Computed values

Sb substituting for Mo in free-standing monolayer 2H-MoTe₂
functional: r2SCAN+rVV10 + SOC
remark: such values missed their lab check
ε(2+/1+) − Ev: -0.63 eV
Ec − ε(2+/1+): 1.67 eV
Fermi-level position of the +2/+1 charge-state transition, with the vacuum level as zero: -5.58 eV
ε(1+/0) − Ev: -0.06 eV
Ec − ε(1+/0): 1.10 eV
Fermi-level position of the +1/0 charge-state transition, with the vacuum level as zero: -5.01 eV

vacuum-separated ZrO₂ (010) slab containing 6 cation layers and constructed from the monoclinic structure (space group P21/c), O → 2 F substitution, 2 per 27 Å² on each side
functional: r2SCAN+rVV10
remark: not checked against measurements; the k-mesh can miss a band edge
energy from the valence band maximum to the vacuum level (average of both surfaces): 9.11 eV
χ (mean of both faces): 4.80 eV
calculated band gap (counting any surface states): 4.3 eV

hydroxylated monoclinic HfO₂(1̄11) surface (2.3 terminal OH/nm², 2.3 bridging OH/nm²), surface O atom (bonded to 3 Hf, and to Ru of the adsorbate; 1.6 Å below the adsorbate-free surface's top heavy atom) beside the adsorbed product of the step O-H* + Ru(EtCp)(dmpd) → O-Ru(EtCp)* + Hdmpd (dmpd = 2,4-dimethylpentadienyl), coverage 0.76 × 10¹⁴ cm⁻²
functional: PBEsol ΔSCF on r2SCAN+rVV10 geometries
remark: its lab check passed, but had no case like this; the product may have lower forms
O 1s XPS binding energy referred to the vacuum level of the surface before adsorption and calibrated to a single measured peak: 535.19 eV
O 1s core-level shift with respect to the substrate line: -0.15 eV

4H-SiC [P63mc], Cu on C's site, 4H polytype, quasi-cubic (k) C site, charge +3, Cu relaxed off the site, no free-carrier scattering, 1e20 defects/cm³, averaged over directions
functional: r2SCAN + T-matrix and Boltzmann transport
remark: this method missed its lab check on dopants that give free carriers; the defect's scattering is probably a little low; may not be converged in the phonon mesh
kL (T = 200 K): 229 W/m-K
kL (T = 400 K): 114 W/m-K
kL (T = 600 K): 81.8 W/m-K

ordered PbZr₀.₅Ti₀.₅O₃ [R3m], Sb_{Ti}, atoms exchanged with reservoirs of the pure elements
functional: r2SCAN with HSE06 band edges
remark: not checked against measurements
E_form (EF at midgap): 5.15 eV
energetically most favorable charge state, Fermi level halfway between VBM and CBM: 1 e

splitting of the silicon–hydrogen bond of Si(GeH₃)₃–H (a cluster mimicking SiGe) by the OH⁻ anion in water, 1 M etchant, 3 more waters treated explicitly, associative channel
functional: B3LYP-D4/C-PCM
remark: this method missed its lab check
free-energy increase ΔG at 25 °C between the two states identified by ωB97M-V as setting the barrier: 101.6 kJ/mol

methylated amorphous SiO2 (a model of SiOCH), with 2.8 Si-CH3 and 1.4 OH per nm², reaction OH* + ethanedithiol → C2H5S2* + H2O (ethanedithiol = 1,2-ethanedithiol), 1.45 nm² cell
functional: r2SCAN+rVV10
remark: one patch of a glass that a learned potential made; the slab may have a lower form
dTS(H–O) of the bond formed in the reaction: 1.13 Å
dTS(Si–S) of the bond formed in the reaction: 2.45 Å
S–H separation at the saddle point for the bond that breaks: 1.76 Å
Si–O separation at the saddle point for the bond that breaks: 1.77 Å
lower bound for the imaginary normal-mode frequency of the first-order saddle point: 764 1/cm
ΔZPE‡ relative to the separated reactants: -0.03 eV

amorphous In-Ga-Zn-O (In:Ga:Zn = 1:3:2), Zn atom (bonded to 4 O; 2.45 Å from the defect) at interstitial H (charge +1; as a hydroxyl; nearest metals Ga at 2.4 Å, Zn at 2.5 Å, Ga at 2.9 Å, In at 3.0 Å and In at 3.0 Å)
functional: r2SCAN meta-GGA
remark: not checked against measurements; a learned potential made the glass; without the cell's charged background, about 0.2 eV higher per unit of positive charge; with the core hole its sign may differ
Zn 1s binding energy shift in the initial-state approximation, relative to the Zn mean in the pristine film: 0.06 eV
ΔEB(Zn 1s, initial state) with respect to the same site in the defect-free cell: 0.50 eV

bulk solid HfF₄ [C2/c], etch reaction HfF4(s) + HCOOH(g) → HfF3(HCOO)(g) + HF(g)
functional: r2SCAN+rVV10
net reaction energy per atom removed: 2.91 eV

gas-phase reaction Mo(NEtMe)5 → MoH(NEtMe)4 + MeN=CHMe
functional: transition-state theory on r2SCAN-D4//PBE0-D3(BJ)
remark: not checked against measurements
log10 k∞ (s⁻¹) at 200 °C: 0.1
log10 k∞ (s⁻¹) at 300 °C: 2.3
log10 k∞ (s⁻¹) at 400 °C: 3.9

W substituting for S in free-standing monolayer 2H-WS₂
functional: rev-vdW-DF2
remark: not checked against measurements
formation energy in the neutral charge state (chemical potentials from bcc W and α-S): 6.75 eV
E_form of the neutral defect, W-rich: 5.51 eV
E_form of the neutral defect, S-rich: 9.24 eV

wurtzite GaN with Lu on 50% of the cation sites, stress-free, one quasi-random Ga24Lu24N48 cell
functional: r2SCAN+rVV10
crystallographic density: 8.320 g/cc
effective IR-active phonon frequency for E ⊥ c: 484 1/cm
effective IR-active phonon frequency for E ∥ c: 403 1/cm

gas-phase reaction MoOCl3 → MoCl3 + O
functional: PBE0-D3(BJ)
r(Mo-O), leaving ligand, reactant geometry: 1.642 Å
Σ(Wiberg-Mayer bond orders) to the leaving ligand: 2.01
inverse compliance constant of the breaking bond: 916 N/m
Bader charge of the leaving ligand in the reactant: -0.73 e
non-ZPE-corrected dissociation energy to fragments in their unrelaxed geometries: 612 kJ/mol

TaC [Fm3̄m], random substitution of carbon by chlorine, defect-to-lattice-site ratio 5.8:100, corresponding to 12% of the carbon positions
functional: DFT (PBEsol)
typical Cl–Cl nearest-neighbor distance: 2.96 Å
typical interatomic distance from chlorine to the closest carbon atom: 3.05 Å
typical interatomic distance from chlorine to the closest tantalum atom: 2.43 Å
typical C–C nearest-neighbor distance: 3.11 Å
typical interatomic distance from carbon to the closest tantalum atom: 2.12 Å
typical Ta–Ta nearest-neighbor distance: 2.96 Å

elementary step CNH* → CN* + H* at the Hf/N-terminated (100) surface of HfN
functional: RPBE//rev-vdW-DF2
remark: the program warned about an electronic state
activation barrier relative to the adsorbed reactant: 0.78 eV

Sr–Ir pair (neutral atoms, isolated), lowest unrestricted SCF solution located
functional: scalar-relativistic r2SCAN
⟨S^2⟩ at 0.8 Å separation: 0.75
⟨S^2⟩ at 0.9 Å separation: 0.75
⟨S^2⟩ at 1 Å separation: 0.75
⟨S^2⟩ at 1.1 Å separation: 0.75
⟨S^2⟩ at 1.2 Å separation: 0.75
⟨S^2⟩ at 1.3 Å separation: 0.75

the reaction Ru(CH3C(CH2)CC(CH2)CH3)* → Ru* + CH3C(CH2)CC(CH2)CH3* on Ru(10-11)
functional: harmonic transition-state theory on optB88-vdW//rev-vdW-DF2
remark: the same calculation in rev-vdW-DF2 missed its lab check on barriers; only an estimate, as no saddle converged
log10 of the forward rate constant in s⁻¹ at 200 °C: 7.0
log10 of the forward rate constant in s⁻¹ at 300 °C: 8.2
log10 of the forward rate constant in s⁻¹ at 400 °C: 9.0
log10 kb (s⁻¹ per site, unit coverages) at 300 °C: 4.6

PO adsorbed on Al/Ir-terminated IrAl(110)
functional: rev-vdW-DF2
total net Bader charge summed over the adsorbate atoms: -0.60 e
Δφ on adsorption at 1.02 nm² per adsorbate: 0.17 eV
highest adsorbate normal-mode frequency (harmonic approximation): 833 1/cm

interstitial C at the Σ3 (112)[1-10] symmetric tilt grain boundary in CsCl-type RhAl, one solute atom per 0.87 nm²
functional: RPBE
remark: not checked against measurements
Rice-Wang embrittlement energy per solute atom, signed negative for embrittlers and positive for cohesion enhancers, solute not redistributed after cleavage: -0.08 eV

Sb adatom on a free-standing 1T-PtS₂ monolayer with a nearest-neighbour S divacancy across the layer, one vacancy in the top and one in the bottom face
functional: rev-vdW-DF2 on r2SCAN+rVV10 geometries
remark: not checked against measurements; the empty opening is metastable; leaving the opening costs more
Eb for penetration through the sheet, from the landing site: 1.73 eV

Cu_2/MgO(100) (clean surface), unreacted with the surface
functional: DFT (PBEsol)
remark: the same calculation in r2SCAN+rVV10 missed its lab check
energy of the heaped or upright form less the flat-lying form: -0.20 eV

Cu–Ge pair (neutral atoms, isolated), lowest-energy electronic state found
functional: scalar-relativistic r2SCAN
energy of the next electron configuration found above the lowest at 1.6 Å separation: 0.30 eV
energy of the next electron configuration found above the lowest at 1.8 Å separation: 0.60 eV
energy of the next electron configuration found above the lowest at 2 Å separation: 0.77 eV

clean Mo(110) surface, full inhibitor layer of benzaldehyde (bound by benzaldehyde → C7H5O* + ½ H2), 1.54 nm² periodic slab, molecular surface concentration 2.0 nm⁻²
functional: RPBE//r2SCAN+rVV10
remark: r2SCAN+rVV10 missed its lab check on layers' densities and losses
mean ΔE_rxn per molecule: -1.37 eV
reaction energy of re-inserting the least stable molecule into the layer: -1.42 eV

AlN, Hᵢ-V_{N}, charge +1, spin 1/2, about C1 symmetry, nucleus: Al with 1 H at 1.76 Å and 3 N at 1.84 to 1.88 Å, 3.37 Å from the atom with the most spin
functional: r2SCAN on HSE06 geometries
remark: this charge is never the stable one; the isotropic part lacks core polarization
²⁷Al isotropic hyperfine coupling constant: 21.1 MHz
²⁷Al anisotropic hyperfine constant b (A∥ = a + 2b): 2.61 MHz

amorphous InGaZnO₄ with a low mass density of 5.24 g cm⁻³, O atom (neighbours Ga at 1.93 Å (which has 4 O), Ga at 1.96 Å (4 O), Zn at 2.14 Å (4 O), In at 2.41 Å (5 O); 3.15 Å from the defect) at an O vacancy holding two H (charge 0; as two H on metals; the missing O was bonded to 2 In and 2 Zn; nearest metals Zn at 2.1 Å, In at 2.2 Å, Zn at 2.6 Å, In at 3.2 Å and Ga at 3.4 Å)
functional: r2SCAN meta-GGA
remark: not checked against measurements; a learned potential made the glass; includes a lasting rearrangement of the glass; with the core hole its sign may differ
O 1s binding energy shift in the initial-state approximation, relative to the O mean in the pristine film: 1.00 eV
ΔEB(O 1s, initial state) with respect to the same site in the defect-free cell: 0.69 eV

the reaction CH3CC(O)CCHCHC* → CH2CC(O)CCHCHC* + H* on Ir(111)
functional: rev-vdW-DF2
remark: this method missed its lab check
activation barrier relative to the adsorbed reactant: 0.37 eV

the gas-phase silylation IrCl(CO)3 + SiH4 → Ir(SiH3)(CO)3 + HCl
functional: CCSD(T)//ωB97X-D3(BJ)
remark: not checked against measurements; its basis overbinds saddles with such heavy atoms, so the barrier is probably too low
enthalpy change at 298 K from the separated reactants to the singlet activated complex of step 1 of 2: 40.2 kJ/mol

a Si vacancy near the interface of SiO2 on Si(001) (model 3), 3.3 Å into the Si from interface 2, at a site bonded to 4 Si
functional: HSE06 hybrid DFT
remark: one site in one model
total spin magnetic moment (q = -1): 1 μ_B
shortest distance between Si atoms on opposite sides of the vacancy, charge state -1: 2.53 Å
Hirshfeld spin moment of the Si atom carrying the most spin, charge state -1: 0.24 μ_B

SiMe3Cl adsorbed on Si(110), with one H on each top Si atom, molecular adsorption, coverage 0.80 nm⁻²
functional: r2SCAN+rVV10
q_ads (Bader, net): -0.01 e
vacuum level shift ΔE_vac due to adsorption: -0.27 eV

the reaction SiH2Br2* → SiHBr2* + H* on Si-terminated C49-TiSi2(021) (axes a < c < b)
functional: harmonic transition-state theory on rev-vdW-DF2
remark: this method missed its lab check on barriers; DFT didn't follow the whole path
log10 of the forward rate constant in s⁻¹ at 200 °C: 10.4
log10 of the forward rate constant in s⁻¹ at 300 °C: 10.6
log10 of the forward rate constant in s⁻¹ at 400 °C: 10.8
log10 kb (s⁻¹ per site, unit coverages) at 300 °C: 1.9
log10 of the reactive sticking coefficient at 300 °C: -2.5

Ge(100)-(2×1) with one OH and one H on each dimer (OH all on the same side of the row) and adsorbed HCl, coverage 0.78 per nm², reacted: split into Cl (on Ge) and OH2 (with OH from the surface, unbound), 1 Cl-H bond opened
functional: RPBE-D3//r2SCAN+rVV10
remark: not checked against measurements; other products may be lower
reactive chemisorption energy, gas-phase reference (negative = exothermic): -1.18 eV

interstitial oxygen in a stack of amorphous ZrO₂ sandwiched between TiN(001) electrodes with 5.2 more O atoms per nm², 1.7 Å from the outermost atomic plane of the electrode at interface 2, 8.6×10¹³ cm⁻²
functional: DFT (PBEsol)
remark: one site in one model
number of electrons the electrode gains from the defect, from Bader analysis: -0.95
oxygen Bader charge: -1.12 e